First-principles data

LDA predicts that Ga2MnO6Pb2 (R-3m, rhombohedral) (5 GPa) has a calculated band gap of 0.00 eV.

MACE-MPA-0+D3(BJ) (machine-learned potential) predicts that AuLa2LiO2S2 (P-4m2, tetragonal) has a stiffness matrix element C44 of 31.13 GPa, a νH of 0.296, a vL (polycrystal) of 4.437 km s⁻¹, a transverse elastic wave velocity in the polycrystal of 2.388 km s⁻¹ and an elastic Debye temperature θD of 306.7 K.

PBEsol predicts that Ni4Ta3 (I4/mmm, tetragonal) (remark: without LO-TO splitting) has a highest optical phonon frequency at Γ of 246 cm-1.

LDA gives Ir4B (R-3m) a DOS within ~0.2 eV of EF of 0.945 states/eV per atom.

MACE-MPA-0 (machine-learned potential) gives CdN2Ti (I-42d, tetragonal) a formation energy from the elements of -0.70 eV per atom.

r2SCAN gives Ag4Ge2S4SeTe (Cm, monoclinic) (under biaxial strain of +1% in the (001) plane) a calculated band gap of 0.78 eV.

PBEsol predicts that Na2PbI4 (Imma) has a calculated Eg^dir of 1.326 eV.

PBEsol gives Cs2KIrO6 (Fm-3m) a formation energy from the elements of -1.11 eV per atom.